DFT results

With HSE06 (CP2K, on relaxed structures), we obtain for diffusion of bismuth via Si⁰–Si²⁺–O in Si(001)/SiO2 interface model B (entry 60, d(Si–Si) = 2.37 Å, ∠Si–O–Si = 158°) a defect formation energy relative to the atom in c-Si of 0.96 eV.
Calculations on Ca hop via O–Si⁴⁺–O in a-SiO2 (model A, site 103, θ(Si–O–Si) = 146°, 131°, strain ε = +2.0%) with r2SCAN (CP2K, on a learned potential's structure) yield a defect formation energy relative to the atom in c-Si of -1.95 eV.
Calculations on P hopping along Si²⁺-O-Si²⁺ at a Si(001)/SiO2 interface, model B (across 8: Si-O-Si 138°) with HSE06 yield a defect formation energy relative to the atom in c-Si of 2.35 eV.
With r2SCAN (VASP, relaxed, arrangements: 10, mesh: 3), we obtain for Si migration along the Si¹⁺–O–Si⁴⁺ path at the Si(111)/SiO2 interface (model A, across 17, ∠Si–O–Si = 139°) a defect formation energy relative to the atom in c-Si of 3.40 eV.
With HSE06, we obtain for H hopping along As(for O)-Si⁴⁺-CH2(for O) in amorphous SiO2, model B (around 25: Si-O-Si 128° and 129°) a defect formation energy relative to the atom in c-Si of -2.77 eV.
With HSE06 (CP2K, on relaxed structures), we obtain for C hopping along Si⁰-Si³⁺-O at a Si(110)/SiO2 interface, model G (entry 17: Si-Si 2.33 Å, Si-O-Si 136°) a defect formation energy relative to the atom in c-Si of 0.8 eV.
Calculations on the O hop through the O-Si(IV)-O unit in amorphous SiO2 (structure D, site 80, ∠Si-O-Si = 128° and 124°) with r2SCAN (VASP, on a learned potential's structure) yield a defect formation energy relative to the atom in c-Si of 4.18 eV.
Calculations on S hopping along O-Si⁴⁺-S(for O) in amorphous SiO2, model B (around 70: Si-O-Si 132° and 141°) with HSE06 (CP2K, on relaxed structures, arrangements: 3) yield a defect formation energy relative to the atom in c-Si of 1.30 eV.